Formula & Case & Theory & Remark & Result \\
\hline
Co growth on Co(0001) by thermal ALD, half-cycle A: Co(CO)$_{3}$(NO), half-cycle B: H$_{2}$O$_{2}$ & doses: 10 Pa for 2 s then 100 Pa for 10 s, with 5 s purges & a mean-field microkinetic model on optB88-vdW//rev-vdW-DF2 (worse than guessing on published processes) & this model missed its lab check; the model has no sink for the precursor's carbon, so any that stays limits growth; no growth of Co, with solid CoN (which is unstable to its elements at 300 °C, and so stands for an impure film) favoured; that may be false, as this functional puts deposition too far uphill & net Co growth per cycle (100 °C) 0.00 atoms/nm² \\
thermal ALD cycle Co$_{2}$(CO)$_{8}$ → purge → Si$_{2}$H$_{6}$ → purge for CoSi$_{2}$ on the Si-terminated (111) surface of CoSi$_{2}$ & doses: 10 Pa for 2 s then 100 Pa for 10 s, with 5 s purges & a mean-field microkinetic model on optB88-vdW//rev-vdW-DF2 (worse than guessing on published processes) & this model missed its lab check; growth from the precursor alone may be false; the model has no sink for the precursor's carbon, so any that stays limits growth; self-limited growth, with solid SiC favoured & net Co growth per cycle (300 °C) 4.0 atoms/nm²; net Si growth per cycle (300 °C) 8.0 atoms/nm² \\